At the r²SCAN level, a (110)-oriented KBaScWO$_{6}$ surface (P4/nmm) shows a surface energy of 1.13 J/m².
At the r²SCAN level, a (100)-oriented Cs$_{2}$NaBiO$_{3}$ surface (P2$_{1}$3) shows a surface energy of 0.31 J/m².
At the r²SCAN level, a (01$\bar{1}$3)-oriented Pd$_{3}$IrTe$_{4}$ surface (P$\bar{3}$m1) shows a surface energy of 0.49 J/m².
At the r²SCAN level, a (01$\bar{1}$2)-oriented Tl$_{2}$TiF$_{6}$ surface (R$\bar{3}$m) shows a surface energy of 0.11 J/m².
According to r2SCAN+rVV10, a (111)-oriented Ni$_{2}$GeSe surface (Pmma) has a surface energy of 0.87 J/m².
According to r²SCAN, a (201)-oriented CaLaN$_{3}$ surface (Cmcm) has a surface energy of 0.72 J/m².
At the GGA-PBEsol level, the (101) surface of PtGe3O8 (P-421m) shows a surface energy of 1.25 J/m².
At the r2SCAN+rVV10 level, a (111)-oriented CsTl$_{3}$F$_{4}$ surface (P4/nmm) shows a surface energy of 0.21 J/m².
According to r²SCAN, a (100)-oriented Ru$_{2}$NbAl surface (Fm$\bar{3}$m) has a surface energy of 3.13 J/m².
According to r²SCAN, a (11$\bar{2}$0)-oriented TaWSi$_{4}$ surface (P6$_{4}$22) has a surface energy of 2.19 J/m².
According to r²SCAN, the (110) surface of ZrCu4Cd (F-43m) has a surface energy of 1.80 J/m².
According to r²SCAN, the (0001) surface of NbNi (R-3m) has a surface energy of 2.30 J/m².